First-principles data

With rev-vdW-DF2, we obtain for Ni(acac) adsorbed on Al-terminated NiAl(100) (acac: acetylacetonate) a net QTAIM charge on the adsorbate of -3.59 e, a work-function difference between the surface with and without the adsorbate, one adsorbate per 1.0 nm² of -0.28 eV and a highest harmonic vibrational frequency of the adsorbate of 3040 cm⁻¹.
Calculations on the etch step (*NH)(*O)SiF2 + HF(g) → (*NH)SiF3 + *OH (HF breaking the Si-O back bond; once the site has reacted with 1 HF) on amorphous Si₂N₂O with surface concentrations [NH₂] = 1.7 nm⁻², [OH] = 3.4 nm⁻² and [NH] = 3.4 nm⁻² (at the Si initially bonded to F at 1.58 and 1.60 Å, O at 1.62 Å and N at 1.68 Å, breaking its 1.62 Å bond, 1.18 nm² cell) with RPBE//r²SCAN+rVV10 (remark: not checked against measurements; one patch of a glass that a learned potential made; one site of one small amorphous model; the surface is metastable, as it has a lower form) yield an E_ads of the reactant (negative if bound) of -0.67 eV and an E(product) − E(separated reactants) at the best site found of -0.83 eV.
Calculations on RhH(CO)₄ adsorbed on Rh(111) with an O precoverage of 10.2 nm⁻² (1.57 nm² surface supercell) with rev-vdW-DF2 (remark: it may split as it lands) yield a shortest bond between an Rh atom of the adsorbate and an Rh atom of the surface of 2.79 Å, a nearest-neighbour C_ads–Rh_surf distance of 1.94 Å, a nearest-neighbour H_ads–Rh_surf distance of 1.72 Å, a longest Rh-C bond length in the adsorbate of 2.19 Å, a longest C-O bond length in the adsorbate of 1.17 Å and a Rh–H bond distance in the adsorbate of 1.76 Å.
Calculations on nickel interfacial diffusion at the coincidence-lattice interface of Cu(111) against Si₃N₄(0001) in its β phase (near-coincidence 9:1 cell, rotated through 0°, Si₃N₄ layer under -0.3% and -0.3% in-plane strain) with RPBE (remark: the same calculation in r2SCAN missed its lab check; an idealized interface) yield a Ni_Cu–V_Cu pair migration barrier along [1̄01] of 1.44 eV, a Ni_Cu–V_Cu pair migration barrier along [12̄1] of 1.44 eV, a Ni interstitial/interstitialcy migration energy, [1̄01] direction of 1.60 eV and a Ni interstitial/interstitialcy migration energy, [12̄1] direction of 1.60 eV.
Calculations on an ordered monolayer of the phosphonic acid C10H6F17O3P (R-PO(OH)2 → RPO3H* + ½ H2, R = 1H,1H,2H,2H-perfluorodecyl) on adsorbate-free Ru(0001) surface (2.65 molecules/nm², 1 per cell) with optB88-vdW on rev-vdW-DF2 geometries (remark: this kind of calculation missed its lab check; such changes were mostly too negative; noisy by about 0.05 eV) yield an overlayer-induced change in work function ΔW of -1.36 eV.
With r²SCAN+rVV10, we obtain for the band of the bend of OH bonded to two Zn (the higher in wavenumber of 2 such; one mode per cell) at the reacting site after the step O-MoO2Cl* + H2O → O-MoO2(OH)* + HCl (earlier: MoO2Cl2 binds at O-H and loses Cl as HCl) on a-InGaZnO₄ terminated by OH at an areal density of 6.9 nm⁻² (1.2 nm² supercell) (remark: not checked against measurements; one small patch, and a learned potential made the glass; the product may have lower forms) an out-of-plane IR intensity per cell of 3.8 km/mol.
With r²SCAN+rVV10//rev-vdW-DF2, we obtain for the reaction Ni(CH2CHCH2)2* → Ni(CH2CHCH2)* + CH2CHCH2* on Ni-terminated δ-Ni2Si(100) (axes b < a < c) precovered with 6.7 CH3 per nm² (1.05 nm² cell) (remark: the same calculation in rev-vdW-DF2 missed its lab check on clean surfaces' barriers; the layer rearranges into a higher form than its reference, and a lower one may exist; DFT didn't follow the whole path; it binds differently on the clean surface) a ΔETS relative to the clean surface (gas-phase reference for both) of 3.92 eV.
Calculations on Mo segregated at the Σ7 (321)[1̄11] symmetric tilt grain boundary in fcc Ir (solute swapped for an Ir atom 0.5 Å from the plane of the boundary, one per 0.83 nm² of boundary area) with r2SCAN meta-GGA (remark: this method missed its lab check) yield an energy change on moving the solute from a substitutional site in bulk Ir to the segregation site of 0.44 eV.